First-principles data

compound; system; method; result; lab value
åkermanite (Ca2MgSi2O7); -; revPBE; electronic permittivity 2.85; -
NaCl-type NaBr; geometry from r2SCAN plus rVV10 nonlocal correlation; RPA; formation energy -1.88 eV/atom; formation enthalpy -361.4 kJ/mol (B1, 298 K)